DFT results

ordered Hf0.5Zr0.5O2 in Pc, La-W pair (La(Zr)–W(Hf)), polar orthorhombic phase, Hf and Zr in alternate (001) planes, charge -3, spin 1, about C1 symmetry, nucleus: La with 8 O at 2.22 to 2.65 Å, part of the defect, 3.66 Å from the atom with the most spin by DD-PBE0 on HSE06 geometries (remark: hardly checked against measurements for such a metal; the isotropic part lacks core polarization) => ¹³⁹La isotropic hyperfine coupling constant 3.10 MHz, ¹³⁹La dipolar hyperfine term A_dip (A∥ = A_iso + 2A_dip) 0.47 MHz
monoclinic HfO2 in P21/c, La on Hf's site next to Nb on Hf's site, charge +1, spin 1/2, about C1 symmetry, nucleus: La with 7 O at 2.30 to 2.42 Å, part of the defect, 4.38 Å from the atom with the most spin by PBEsol on HSE06 geometries (remark: the isotropic part lacks core polarization) => ¹³⁹La isotropic hyperfine coupling constant 92.3 MHz, ¹³⁹La dipolar hyperfine term A_dip (A∥ = A_iso + 2A_dip) 46.0 MHz
hexagonal lanthana, Cr incorporated on the La sublattice, charge 0, spin 3/2, about Cs symmetry, nucleus: La with 7 O at 2.36 to 2.80 Å, 3.97 Å from the atom with the most spin, mean of 2 alike by DFT-HSE06 (remark: hardly checked against measurements for such a metal; the isotropic part lacks core polarization) => ¹³⁹La isotropic hyperfine coupling constant 4.73 MHz, ¹³⁹La dipolar hyperfine term A_dip (A∥ = A_iso + 2A_dip) 0.46 MHz
hafnon (hafnium orthosilicate), La-H pair (La(Hf)–H(i)), charge +1, spin 1/2, about C1 symmetry, nucleus: La with 8 O at 2.24 to 2.50 Å and 1 H at 2.64 Å, part of the defect, 4.79 Å from the atom with the most spin by DFT-HSE06 (remark: the defect's images may have set the spin's place; the isotropic part lacks core polarization) => ¹³⁹La isotropic hyperfine coupling constant 14.7 MHz, ¹³⁹La dipolar hyperfine term A_dip (A∥ = A_iso + 2A_dip) 7.49 MHz